Formula	Space group	System	Theory	Remark	Electron affinity (EA) [eV]
(11-20)-oriented trigonal Cd2 Hg1 Mg1 Te4 surface	P3m1	4.6 Å slab	HSE06	-	3.10
(10-11)-oriented trigonal Mg2 O8 P2 Sr1 surface	P-3	7.8 Å slab	r2SCAN+rVV10	-	1.72
Ge3S2I2	C2/m	sheet, 1 layer	r²SCAN	-	4.04
CsRbCd2P2	P-3m1	(11-20) surface, 6.6 Å film	mBEEF	-	2.84
Cl2 Mo1 O2	-	ultrathin sheet	N12	-	5.53
Sr2NiO3Cl	P4/nmm	(100) surface, 7.6 Å film	HISS	-	4.79
trigonal ordered In<sub>0.5</sub>Ga<sub>0.5</sub>Te	P-3m1	ultrathin sheet, 2-layer-thick film	optB88-vdW	-	4.25
TlIO4	I41/a	(001) surface, 12.6 Å film	r2SCAN+SOC	-	5.11
hexagonal S2 Sn1 Zn1	P6<sub>3</sub>mc	ultrathin sheet, 1-layer	LDA	doubtful	3.52
(0 0 1)-oriented tetragonal Al1 H4 Li1 surface	I4<sub>1</sub>/a	10.4 Å slab	PBEsol	-	2.47
(1 0 0)-oriented tetragonal Hf1 S8 Sn2 Zr1 surface	I-4m2	12.5 Å slab	PBEsol	-	5.59
(11-20)-oriented trigonal Cd2 Mg1 S1 Se2 surface	P3m1	3.9 Å slab	HSE06	-	3.52
InAl2B2As5	Cm	(010) surface, 5.6 Å film	HISS	-	4.79
(1 1 0)-oriented tetragonal Ga2 Ge1 Te1 surface	I-42d	8.4 Å slab	PBEsol	-	4.06
Ca2MnBiO6	C2/m	(010) surface, 5.6 Å film	r²SCAN	not the ground state	4.59
At2 Sn1	-	ultrathin sheet	HSE06	-	3.86